Calculated properties

crystal & space group & case & functional & remark & E$_{form}$ [eV per atom] \\
\hline
Ta$_3$SiGe$_4$ & P$\bar{4}$3m & - & GGA-PBEsol & - & 0.93 \\
Pt2Pd10AsP & I4/mmm & - & OFR2 & doubtful: it includes the strain energy of another functional's geometry & -0.23 \\
Sc$_5$GeSe$_2$S$_3$ & C2/m & - & DFT-LDA & doubtful: it includes the strain energy of another functional's geometry & -1.83 \\
Bi$_2$OS$_2$ & C2/m & nanosheet, 1 layer & DFT-LDA & doubtful: it includes the strain energy of another functional's geometry & -0.68 \\
ZnSiSbAs & I2$_1$2$_1$2$_1$ & - & r²SCAN & - & -0.12 \\
NaLi2LaP2 & P-3m1 & - & MS0 & doubtful: it includes the strain energy of another functional's geometry & -1.04 \\
Sn$_2$Rh & Fm$\bar{3}$m & - & vdW-DF3-opt1 & doubtful: it includes the strain energy of another functional's geometry & -0.40 \\
Hf3UN4 & Pm-3m & - & r²SCAN & - & -1.76 \\
In2AlGa2P4As & Cm & - & r²SCAN+D4 & doubtful: it includes the strain energy of another functional's geometry & -0.47 \\
Y$_2$GeCl$_2$ & P$\bar{3}$m1 & - & rVV10 & - & -1.78 \\
LiNbWO6 & P-421m & - & r²SCAN+rVV10 & doubtful: it includes the strain energy of another functional's geometry & -2.66 \\
IrFe$_7$ & I4/mmm & - & BEEF-vdW & doubtful: it includes the strain energy of another functional's geometry & -0.04 \\
Ni$_6$PdPt$_5$ & Immm & - & r²SCAN & - & -0.11 \\
WNi$_2$Fe & P4/mmm & - & vdW-DF2 & doubtful: it includes the strain energy of another functional's geometry & 0.09 \\
HgBe$_3$Te$_3$S & R3m & - & HSE & - & -0.44 \\
PdCoFe$_{10}$ & C2/m & - & GGA-PBEsol & - & 0.04 \\
SnGaCo & Ima2 & - & r²SCAN & - & 0.02 \\
Ta3NbP4 & Cm & - & PET-OMAD-S (machine-learned potential) & - & -0.76 \\
NiCsC$_2$N$_2$Br & I4/mmm & - & GGA-PBEsol & - & -0.30 \\
W4IrRh3Ni16 & P-43m & - & MACE-MPA-0 (machine-learned potential) & - & -0.08 \\
Al$_6$Fe$_5$Mn & Cmmm & - & GGA-PBEsol & - & -0.33 \\
CaBaGe & Pnma & - & r²SCAN & - & -0.72 \\
alpha′-Ag3In & Pm-3m & - & BEEF-vdW & - & -0.01 \\
Sr2MgZn & R3m & - & HSE & doubtful: it includes the strain energy of another functional's geometry & -0.04 \\
Na2MgSnSe4 & I-4 & - & GGA-PBEsol & - & -0.86 \\
MgNiGa & P-62m & - & r²SCAN-L & - & -0.26 \\
GaAgSTe & I2$_1$2$_1$2$_1$ & - & DFT-LDA & doubtful: it includes the strain energy of another functional's geometry & -0.34 \\
IrNb$_2$HfO$_8$ & Cmmm & - & GGA-PBEsol & - & -2.44 \\
Y6NiGe2 & P-62m & - & LAK & doubtful: it includes the strain energy of another functional's geometry & -0.45 \\
Mg2Rh6C & Fm-3m & - & PET-OMat-S (machine-learned potential) & - & -0.29 \\
stannite InZn$_2$CuS$_4$ & - & - & HSE & - & -0.78 \\
ZnSr$_2$Ba & P4mm & - & HSE & doubtful: it includes the strain energy of another functional's geometry & -0.08 \\